Computed values

At the r2SCAN+rVV10 level, an unsupported (001) nanosheet comprising 6 cationic layers of orthorhombic Pca21-ZrO2 (bulk P ∥ c, 2 H2O/face taken up in a 27 Å² cell, P+ and P− faces as cut) (remark: not checked against measurements; the film left that phase as it relaxed, and what it became depends on the search) shows a mean cation Bader charge in cation layer 1 (counted from the polarization's positive face) of 2.70 e, a mean cation Bader charge in cation layer 2 (counted from the polarization's positive face) of 2.68 e, a mean cation Bader charge in cation layer 3 (counted from the polarization's positive face) of 2.68 e, a mean cation Bader charge in cation layer 4 (counted from the polarization's positive face) of 2.68 e, a mean cation Bader charge in cation layer 5 (counted from the polarization's positive face) of 2.68 e and a mean cation Bader charge in cation layer 6 (counted from the polarization's positive face) of 2.70 e.
At the r2SCAN+rVV10 level, the reaction triazole → C2H2N3* + H* (by N-H scission, opening one of the surface's Si-N bonds; triazole = 1,2,4-triazole) on a-Si3N4 surface bearing 4.3 NH2 groups and 4.3 NH groups per nm² (slab cell with a surface area of 1.16 nm²) (remark: this method missed its lab check on barriers; a lower path may exist; an unconfirmed saddle; its edge-sharing tetrahedra may be unusually reactive; one patch of a glass that a learned potential made; the slab has a lower form) shows an activation barrier (from the adsorbed state) of 0.87 eV and a transition-state energy (relative to the separated reactants) of -0.22 eV.
At the r2SCAN level, an O atom (bonded to 1 In and 2 Ga; 3.34 Å from the defect) at an O vacancy (charge 0; the missing O was bonded to 2 Ga and 1 Zn; nearest metals Zn at 1.5 Å, Ga at 1.5 Å, Ga at 2.6 Å, In at 3.3 Å and In at 3.8 Å) in amorphous InGaZnO4 of low density (5.24 g/cm³) (remark: not checked against measurements; a learned potential made the glass; includes a lasting rearrangement of the glass; with the core hole its sign may differ) shows an initial-state O 1s binding-energy shift (relative to its element's mean in the defect-free film) of -0.38 eV and an initial-state O 1s binding-energy shift (relative to the same atom without the defect) of -0.58 eV.
At the ωB97X-D3(BJ) level, gaseous GaFBr2⁻ (doublet, anion of: dibromofluorogallium) shows a harmonic wavenumber (mode 1 of 6 in ascending order) of 71 cm-1, a harmonic wavenumber (mode 2 of 6 in ascending order) of 130 cm-1, a harmonic wavenumber (mode 3 of 6 in ascending order) of 147 cm-1, a harmonic wavenumber (mode 4 of 6 in ascending order) of 234 cm-1, a harmonic wavenumber (mode 5 of 6 in ascending order) of 255 cm-1 and a harmonic wavenumber (mode 6 of 6 in ascending order) of 575 cm-1.
At the RPBE level, off-center N on the Mo site in Mo5 Si3 (I4/mcm) (Mo-16k site) (remark: not checked against measurements) shows a formation energy relative to that of N's most stable site (extreme Mo-rich limit, where a native defect costs no energy) of 1.85 eV, a formation energy relative to that of N's most stable site (extreme Si-rich limit, where a native defect costs no energy) of 0.87 eV and a formation energy relative to that of N's most stable site (chemical potentials midway between their two extremes) of 1.01 eV.
According to rev-vdW-DF2, the reaction C2H2* → 2 CH* on Rh(111) precovered with 4.0 N per nm² (1.01 nm² cell) (remark: the saddle has no imaginary mode on a rigid slab; DFT didn't follow the whole path) has a C-C distance in the transition state (breaking bond) of 1.93 Å, a net Bader charge on the adsorbate in the transition state of -0.41 e and a zero-point correction to the forward barrier of -0.07 eV.
At the r2SCAN level, monoclinic (P21/c) Hf0.5Zr0.5O2 with Sr on 3.12% of the cation sites and compensating vacancies on 1.56% of the O sites (clamped to the polar phase's (001) plane at +3% biaxial strain, in its own lowest orientation, one quasi-random Zr16Hf15SrO63 cell) (remark: not checked against measurements) shows a shortest edge of the pseudocubic cell of 5.124 Å, a middle edge of the pseudocubic cell of 5.209 Å and a longest edge of the pseudocubic cell of 5.436 Å.
At the optB86b-vdW level, a 0°-aligned SnSe2 bilayer with AbC-BcA stacking order (site order: bottom to top, uppercase = anion) (remark: not checked against measurements) shows an interlayer shear mode of rigid layers of 12.0 cm-1 and an interlayer breathing mode of rigid layers of 25.4 cm-1.